GaSbS3 in Pnma was studied in HSE06, where its electronic permittivity equals 7.67, its refractive index equals 2.77, its birefringence equals 0.580, its reflectance below the gap equals 0.220 and its electronic polarisability equals 18.7 Å³ per formula unit.
Within r2SCAN, monticellite (calcium magnesium orthosilicate) in Pnma is found to have a rms displacement along one axis at 0 K (Ca) of 0.045 Å, a rms displacement along one axis at 0 K (Mg) of 0.052 Å, a rms displacement along one axis at 0 K (Si) of 0.041 Å and a rms displacement along one axis at 0 K (O) of 0.054 Å.
Within r2SCAN, VSbO4 (vanadium antimonate) in P2_1/c (at 300 kelvin) is found to have a lattice thermal conductivity within one 100 nm grain (a) of 13 W/(m K), a lattice thermal conductivity within one 100 nm grain (b) of 13 W/(m K) and a lattice thermal conductivity within one 100 nm grain (c) of 17 W/(m K).
Within PBEsol with spin–orbit coupling, La3SnO in Pm-3m is found to have a resistivity rise at 300 K of 0.35 % per K, a resistivity at 77 K of 6.4 μΩ cm, a resistivity of 8nm wire along best of three axes at 300 K of 41 μΩ cm, a current weighted mean free path at 300 K of 3.5 nm, a Drude lifetime at 300 K of 6.7 fs and an electronic thermal conductivity by Wiedemann Franz at 300 K of 23 W/(m K).
ordered Mg0.8Cd0.2Te in P3m1 was studied in r2SCAN+rVV10 and r2SCAN, where its largest longitudinal e equals 0.24 C/m², its largest longitudinal d equals 6.6 pC/N, its largest shear d equals 9.9 pC/N, its size of hydrostatic d equals 0.1 pC/N, its largest longitudinal g equals 90.8 mV m/N and its largest thickness coupling k2 equals 1.3 %.
Within r2SCAN, beta-WB in Cmcm (at 300 K) (remark: metallic, and in good metals electrons carry most of the heat; the lattice part leaves out scattering by electrons, so may be too high) is found to have an electronic thermal conductivity by Wiedemann Franz at 300 K of 56 W/(m K), a lattice thermal conductivity (a) of 31 W/(m K), a lattice thermal conductivity (b) of 33 W/(m K) and a lattice thermal conductivity (c) of 36 W/(m K). Experimentally, WB (I41/amd) has a thermal conductivity of 46.89 W/(m K).
Within r2SCAN+rVV10, C4H4BrN2NaO3 in C2/c (remark: without LO-TO splitting) is found to have a highest zone-center phonon frequency of 3251 cm-1.
Within r2SCAN, MnAl6 in Cmcm (remark: without LO-TO splitting) is found to have a highest zone-center phonon frequency of 447 cm-1.
Within r2SCAN with spin–orbit coupling, n-type conduction in PbCdOCl2 in P2_1/c is found to have a highest power factor over relaxation time (300 K) of 7.8 ×10¹⁰ W/(m K² s), a highest power factor over relaxation time (600 K) of 15 ×10¹⁰ W/(m K² s) and a highest power factor over relaxation time (900 K) of 17 ×10¹⁰ W/(m K² s).
N-type conduction in Sc2SnTe4 in C2/m was studied in r2SCAN with spin–orbit coupling (remark: The undoped crystal's own electrons and holes change the coefficient by 10 μV/K or more up to 10¹⁹ per cm³ at 300 K, up to 10²⁰ at 600 K and up to 10²⁰ at 900 K, and the second set's often at heavier doping and lower temperature too. Those values hang on the gap, and on giving electrons and holes the same relaxation time. r2SCAN usually makes a gap too narrow. HSE06 gives these bands a gap of 0.27 eV), where its Seebeck coefficient at 600 K (doping 1e+18 per cm³) equals -65 μV/K, its Seebeck coefficient at 600 K (doping 1e+19 per cm³) equals -93 μV/K, its Seebeck coefficient at 600 K (doping 1e+20 per cm³) equals -179 μV/K and its Seebeck coefficient at 600 K (doping 1e+21 per cm³) equals -73 μV/K.
Within r2SCAN, Mg2SeS in P3m1 is found to have a refractive indices for light polarised (across c) of 1.995 and a refractive indices for light polarised (along c) of 2.016.
Within r2SCAN, BaSrPdO3 in C2/m is found to have a computed band gap of 0.55 eV.